1. a single F adatom on bare RuAl(110): RPBE (remark: not checked against measurements) adatom adsorption energy, E_ads = E(slab+atom) − E(slab) − E(atom) -4.184 eV
2. Re single atom on pristine 1T-phase PtS₂ monolayer, free-standing: HSE06+rVV10 on r²SCAN+rVV10 geometries (remark: not checked against measurements; assumes that the spin changes freely; at its deepest site the atom has taken the place of one Pt, which it pushed off) out-of-plane migration barrier through the layer, starting at the deepest site 1.50 eV
3. cubic Fe (elemental iron) (Im3̄m), cleavage along a (100) plane doped with As at Fe sites, As coverage 3.22 atoms nm⁻² or 1 per 4 primitive 1×1 cells, no net cell charge, cleavage through a 1.39 Å interlayer gap: r²SCAN+rVV10 on rescaled PBEsol geometries (remark: not checked against measurements) critical cleavage stress σc for rigid separation, estimated at the PBEsol peak-stress opening 29.7 GPa
4. Al_Zn-doped Zn₂SnO₄ (P₄₁₂₂) at 6.25% site fraction, 1.5×10²¹ Al/cm³, periodically repeated neutral dopants, site with 6 O neighbors and point symmetry 2, r2SCAN lattice constants of the pristine host, no SOC: r²SCAN (remark: not checked against measurements) shift of the valence band maximum on doping, referenced to the host atomic cores -0.083 eV, unfolded spectral weight of the valence band maximum 87 %, atom-projected weight of Al at the valence band edge EV 0.1 %, CBM shift upon doping, with host-core alignment -0.085 eV, conduction-band-edge spectral weight after doping 100 %, Al-projected weight of the conduction-band edge 1.0 %
5. scission of surface-bound Ir(CH₂CHCH₂)(CO)₃ into surface-bound Ir(CO)₃ and CH₂CHCH₂ on Ir(211) predosed with H to 5.5 atoms/nm², 1.82 nm² surface supercell: optB88-vdW//rev-vdW-DF2 (remark: the same calculation in rev-vdW-DF2 missed its lab check on clean surfaces' barriers; the barrier may be far too high, as the path may not begin at the reactant's lowest pose) ETS − E(gas-phase reactant) -2.53 eV, TS energy shift, covered minus clean surface, gas-referenced 1.08 eV
6. wurtzite GaN (P63mc), Cd on Ga's site next to Si on Ga's site, in its lowest form at each charge: HSEsol (remark: not checked against measurements) lowest principal value of the force dipole tensor at defect charge q = 0 (positive when it dilates the crystal) 2.6 eV, middle principal value of the elastic dipole tensor Pij at q = 0 (positive = expands the crystal) 2.9 eV, elastic dipole tensor, max. principal value (q = 0, > 0 for expansion) 5.0 eV
7. galena (lead monosulfide) (Fm3̄m), Bi-for-S substitution: r²SCAN+rVV10 shortest Bi–Pb bond length, q = -1 3.05 Å, distance of the Bi atom from the lattice site, charge -1 0.01 Å
8. bare β-Si3N4(0001), N atom (bonded to 2 C and Sn; N-C 1.44 Å, N-Sn 2.04 Å) of intact adsorbed Sn(NMe2)4, coverage 0.67 per nm²: HSE06 ΔSCF on r²SCAN+rVV10 geometries (remark: its lab check passed, but had no case like this; the surface is metastable, as it has a lower form) BE(N 1s) relative to E_vac of the surface prior to adsorption (single-line experimental calibration) 404.03 eV, XPS chemical shift of N 1s from the substrate component 1.37 eV
9. reaction SiH₂Cl₂* → SiHCl₂* + H* on Si-terminated tetragonal WSi₂(112) precovered with 4.0 N(CH₃)₂ per nm², 1.24 nm² surface supercell: optB88-vdW//rev-vdW-DF2 (remark: the same calculation in rev-vdW-DF2 missed its lab check on clean surfaces' barriers; the barrier may be too high, as the path starts above the reactants' lowest state; it binds differently on the clean surface) TS energy shift, covered minus clean surface, gas-referenced 0.67 eV
10. Ru-doped Σ7 (111) twist grain boundary in fcc Cu, substitutional solute on the Cu site, 2.58 atoms nm⁻²: PBEsol + Landauer transport (remark: the same calculation in r2SCAN missed its lab check on pure metals' clean boundaries; the solute hardly binds there; the solute's site lies off the boundary plane; the solute changed the boundary's structure; may not be converged) excess specific resistance relative to the clean boundary 0.45 fΩ m², areal resistance 0.556 fΩ m², mean electron reflection probability 38.3 %, Landauer conductance per unit area 0.6878 ×10¹⁵ S/m²
11. amorphous Ga-Zn oxide (Ga:Zn = 5:1), Ga atom (bonded to 4 O; 3.10 Å from the defect) at an O vacancy holding one H (charge -1; as H on metal; the missing O was bonded to 3 Ga; nearest metals Ga at 1.8 Å, Ga at 1.8 Å, Ga at 1.9 Å, Zn at 3.6 Å and Ga at 3.6 Å): r²SCAN (remark: not checked against measurements; a learned potential made the glass; metals trap two of the electrons; without the cell's charged background, about 0.2 eV higher per unit of positive charge; with the core hole its sign may differ) initial-state Ga 1s core-level binding energy shift relative to the Ga average in the defect-free film -0.24 eV, Ga 1s binding energy shift in the initial-state approximation, relative to the same atom without the defect -0.06 eV
12. (111)-oriented CoSi₂ with a bare surface ending in the atomic planes Si, Co, Si, Cl atom (bonded to W, and to Si of the surface; one of 2 alike) of intact adsorbed WOCl4, coverage = 0.91/nm2: RPBE ΔSCF on r²SCAN+rVV10 geometries (remark: not checked against measurements; partly dissociated, with a bond stretched by over 18%; at best metastable, as a reacted form is lower) ΔBE(Cl 2p3/2) vs. Cl bonded to W in WOCl₄(g) (adsorbate-free surface work function Φ added) -2.11 eV
13. reaction Pt(CH3)2(CO)2* → Pt(CH3)2(CO)* + CO* on Si-terminated PtSi(011) (axes b < a < c) precovered with 3.8 N(CH3)2 per nm², 1.58 nm² surface supercell: RPBE//rev-vdW-DF2 ETS − E(gas-phase reactant) 1.97 eV, TS energy shift, covered minus clean surface, gas-referenced 1.55 eV
14. monoclinic hafnium(IV) oxide (P2₁/c), Al-for-Hf substitution neighboring an Al-for-Hf substitution, total spin moment of 1 μB in the +1 charge state and 0 μB in the 0 charge state: DD-r²SCAN (remark: the same atoms are lower as another defect) charge-state transition level (+/0) referenced to the VBM 1.32 eV, charge-state transition level (+/0) under the CBM 5.26 eV
15. alpha-quartz silicon(IV) oxide (P3₂21), Mg-for-Si substitution neighboring the O vacancy, total spin moment of 1 μB in the +1 charge state and 0 μB in the 0 charge state: DD-r²SCAN + one-dimensional multiphonon theory with HSE06 coupling (remark: from an extrapolated curve; such values missed their lab check badly, and real capture can be far faster) hole capture cross section by direct multiphonon emission at room temperature for the defect in charge state 0 3e-20 cm²
16. tetragonal SrTiO₃(001), SrO-ended, hydroxylated and restructured, bearing OH bridged between two Sr as well as lattice OH, with 6.6 OH nm⁻² replaced by Br, removal of one surface atom as SrBr2(g), surface unit cell of 1.21 nm²: rev-vdW-DF2//r²SCAN+rVV10 (remark: not checked against measurements; a rebuilt layer, which a real surface needn't reach; an upper bound) energy required for removal at the least strongly held site found, any ligands being taken from the surface 3.06 eV
17. monoclinic zirconium(IV) oxide (P2₁/c), F-for-O substitution neighboring a La-for-Zr substitution, net charge +1, electron spin 1/2, host O site with 3 bonds to Zr averaging 2.09 Å, symmetry close to C1: PBEsol on HSE06 geometries (remark: a lower, rearranged state exists) total spin population on the F atoms 0.00 electrons, total spin population on the La atoms 0.03 electrons, total spin population on the O atoms 0.99 electrons, total spin population on the Zr atoms -0.02 electrons
18. the aqueous cleavage of the Si-N bond of Si(NH2)2(OH)-NHSiH3 (a cluster model of silicon nitride) by H3PO4, 4 further explicit waters, etchant at 1 mol/L, associative path: ωB97M-V/SMD//B3LYP-D4 (remark: this method missed its lab check) electronic energy ΔE of transition state 4 (H transfer) with respect to the free reactants -117.6 kJ/mol, electronic energy change from the separate reactants to the fourth intermediate (adduct) -124.6 kJ/mol, electronic energy of the fifth transition state relative to the separated reactants (2 H transfers) -105.5 kJ/mol, ΔEel(INT5, adduct) vs. separated reactants -172.7 kJ/mol, electronic energy of the sixth transition state relative to the separated reactants, Si-N breaks -137.8 kJ/mol, electronic energy change from the isolated reactants to the product complex -176.5 kJ/mol
19. cubic Mo₃Si (trimolybdenum silicide) (Pm3̄n), freestanding 1.16-nm-thick (100)-oriented thin film, 9-layer slab, Mo/Si-terminated on both sides: PBEsol + non-self-consistent spin-orbit coupling on rescaled r²SCAN geometries Fermi-level DOS per atom 0.591 states/(eV atom)
20. pre-reaction complex of the gas-phase protolysis CuI + H₂O₂ → Cu(OOH) + HI, in the singlet electronic state: ωB97M-V//ωB97X-D3(BJ) (remark: not checked against measurements) H − H(separated reactants) at 298 K -83.6 kJ/mol
21. the reaction Ti(CH3)2Cp2(g) + 18 SiH2Cl2(g) → TiSi2(s) + 16 SiCl2(g) + 12 CH4(g) + 4 HCl(g): ωB97M-V with measured sublimation enthalpies and rev-vdW-DF2's formation energy of the solid (remark: this method missed its lab check) ΔH_rxn(298 K) 13.66 eV
22. polar orthorhombic (Pca21) HfO2 with Ti on 12.5% of the cation sites, (111) film at 0% biaxial strain, one quasi-random Hf28Ti4O64 cell, uniform polarization reversal through the tetragonal structure: r²SCAN+rVV10 (remark: the tetragonal structure is distorted) volume per cation at the transition state 33.17 Å3, calculated Eg (at the transition state) 3.46 eV
23. Ge–Ge bond scission by NH₂O⁻ in water for the germanium model cluster GeH(GeH₃)₂–GeH₃, with 3 extra water molecules treated explicitly, 1 mol L⁻¹ etchant, direct pathway involving no adduct: LC-ωPBE-D3(BJ)/SMD//B3LYP-D4 (remark: this method missed its lab check; no saddle was found, so a constrained structure stands in for it; in ωB97M-V/SMD it lies below a neighboring minimum, so is no barrier from that side) free energy of activation for step 1 (Ge-Ge bond rupture with Ge-O bond formation) relative to the separate reactants at 25 °C 95.8 kJ/mol
24. cubic Ni₃Al (trinickel aluminide) (Pm3̄m), site-exchange disorder, S = 0.90 on a scale from 0 (random) to 1 (ordered), ferromagnetic start, static atoms, directional average, majority and minority spin currents in parallel: r²SCAN + Kubo-Greenwood on PBEsol geometries (remark: not checked against measurements; the extrapolation to zero broadening is over 20% unsure; spin mixing could raise it; spin-orbit coupling, which is left out, would probably raise it; functionals differ widely on it; any ferromagnetism of this host is weak, and may not be real; this functional tends to overestimate metals' moments) residual (zero-temperature) resistivity 32.6 micro-ohm cm